strained cells' levels (r²SCAN, without spin-orbit coupling) gives Rb₂CuTaTe₄ (Fddd) (temperature: 600, bands: hse06, carriers: electrons, doping: 19) an electron deformation potential of 0.5 eV.